| Formula | Symmetry | Case | Functional | Remark | Slope of the migration barrier with tensile biaxial strain in the (001) plane [meV/%] | Slope of the migration barrier with tensile strain under uniaxial stress along [100] [meV/%] |
|---|---|---|---|---|---|---|
| zircon-type HfSiO<sub>4</sub> | - | migration of the Mn interstitial, path: the lowest for long-range travel along one line, charge +3 | DFT-HSE06 | the supercell may bias an open shell's anisotropy; not checked against measurements | -50 | -24 |
| rutile SnO2 | P42/mnm | Co migration by the interstitial mechanism, path: the lowest for long-range travel along one line, charge +3 | DFT-PBEsol | a change of spin could lower the barrier; the supercell may bias an open shell's anisotropy; not checked against measurements | -64 | -12 |